{"compound": "Cs3InGa8", "space_group": "I-4m2", "method": "r²SCAN", "ab-plane effective electron mass [mₑ]": 0.22, "c-axis electron effective mass [mₑ]": 0.56}
{"compound": "CH4NaO7P2Sm", "space_group": "P21/c", "method": "r²SCAN+rVV10", "m_e* (20° from [100]) [mₑ]": 0.61, "b-axis electron effective mass [mₑ]": 0.65, "m_e* at 20° from the ab-plane normal [mₑ]": 0.66}
{"compound": "Y(SeO3)2", "space_group": "P21/c", "method": "r²SCAN", "b-axis electron effective mass [mₑ]": 5.2, "m_e* at 11° from the ab-plane normal [mₑ]": 11, "m_e* (11° from [100]) [mₑ]": 37}
{"compound": "KCdAsF6", "space_group": "P312", "method": "r²SCAN", "ab-plane effective electron mass [mₑ]": 12, "c-axis electron effective mass [mₑ]": 1.8}
{"compound": "ordered InBr0.8Cl0.2", "space_group": "R-3m", "method": "r²SCAN+rVV10", "ab-plane effective electron mass [mₑ]": 0.34, "c-axis electron effective mass [mₑ]": 0.21}
{"compound": "C9H6N2O2S", "space_group": "P-1", "method": "r²SCAN+rVV10", "electron mass 12° off the [1−11] direction [mₑ]": 1.6, "effective mass of electrons (19° from the normal to the a–c plane) [mₑ]": 3.2, "m_e* (22° from [100]) [mₑ]": 40}
{"compound": "PaUTi2O8", "space_group": "P1", "method": "r²SCAN+U", "m_e* (11° from [100]) [mₑ]": 4.3, "conduction-band effective mass at 4° to the b direction [mₑ]": 13}
{"compound": "Th3AsN3", "space_group": "R-3", "method": "r²SCAN", "ab-plane effective electron mass [mₑ]": 0.43, "c-axis electron effective mass [mₑ]": 0.47}
{"compound": "SrTaF7", "space_group": "P21/m", "method": "r²SCAN", "c-axis electron effective mass [mₑ]": 8.2, "b-axis electron effective mass [mₑ]": 17}
{"compound": "LaYS3", "space_group": "P21/m", "method": "r²SCAN", "b-axis electron effective mass [mₑ]": 0.40, "effective mass m_n* for electrons 7° away from the c axis [mₑ]": 0.58, "m_e* (7° from a*) [mₑ]": 0.62}
{"compound": "CaTa2O6", "space_group": "P-31m", "method": "r²SCAN", "ab-plane effective electron mass [mₑ]": 1.8, "c-axis electron effective mass [mₑ]": 3.1}
{"compound": "SrZrO3", "space_group": "C2/m", "method": "r²SCAN", "m_e* (5° from [100]) [mₑ]": 0.43, "b-axis electron effective mass [mₑ]": 0.61, "m_e* at 5° from the ab-plane normal [mₑ]": 0.62}
{"compound": "KIn2F8", "space_group": "C2/m", "method": "r²SCAN", "c-axis electron effective mass [mₑ]": 0.98, "effective mass of electrons normal to the (100) plane [mₑ]": 20, "b-axis electron effective mass [mₑ]": 30}
{"compound": "RbRhH4", "space_group": "P-1", "method": "r²SCAN", "m_e* (14° from [100]) [mₑ]": 0.55, "electron mass 13° off the [011] direction [mₑ]": 1.5, "electron mass 11° off the [1−11] direction [mₑ]": 2.2}
{"compound": "Rb2BeTe2", "space_group": "Ibam", "method": "r²SCAN+rVV10", "c-axis electron effective mass [mₑ]": 0.45, "m_e* along a [mₑ]": 0.67, "b-axis electron effective mass [mₑ]": 1.1}
{"compound": "NH4CsI2", "space_group": "I41/amd", "method": "r²SCAN+rVV10", "ab-plane effective electron mass [mₑ]": 0.36, "c-axis electron effective mass [mₑ]": 0.35}
{"compound": "GaPaS4", "space_group": "I41/amd", "method": "r²SCAN", "ab-plane effective electron mass [mₑ]": 3.1, "c-axis electron effective mass [mₑ]": 0.50}
{"compound": "Na4Y3BiS8", "space_group": "R-3m", "method": "r²SCAN", "ab-plane effective electron mass [mₑ]": 0.67, "c-axis electron effective mass [mₑ]": 0.91}
{"compound": "Bi3B6O14", "space_group": "P1", "method": "r²SCAN", "effective mass of electrons (11° from the normal to the a–c plane) [mₑ]": 1.0, "m_e* (6° from a*) [mₑ]": 4.4, "effective mass m_n* for electrons 7° away from the c axis [mₑ]": 23}
{"compound": "BaCu3O4", "space_group": "Cmmm", "method": "r²SCAN", "m_e* along a [mₑ]": 0.38, "b-axis electron effective mass [mₑ]": 4.9}
{"compound": "La2Ta2O7F2", "space_group": "C2/m", "method": "r²SCAN", "b-axis electron effective mass [mₑ]": 1.3, "electron mass 23° off the [10−1] direction [mₑ]": 5.6, "electron mass 23° off the [101] direction [mₑ]": 13}
{"compound": "Cs2Pb3", "space_group": "C2/c", "method": "r²SCAN", "effective mass m_n* for electrons 14° away from the c axis [mₑ]": 0.31, "m_e* (14° from a*) [mₑ]": 0.86, "b-axis electron effective mass [mₑ]": 2.6}
{"compound": "TlBaSeBr", "space_group": "R-3m", "method": "r²SCAN+rVV10", "ab-plane effective electron mass [mₑ]": 0.77}
{"compound": "Cr2Ti7O17", "space_group": "P-1", "method": "r²SCAN+U", "conduction-band effective mass at 6° to the b direction [mₑ]": 0.86, "m_e* (6° from a*) [mₑ]": 5.2}